{"compound": "LaPt", "space_group": "No. 63", "method": "r2SCAN", "cell volume per atom [A^3/atom]": 25.3}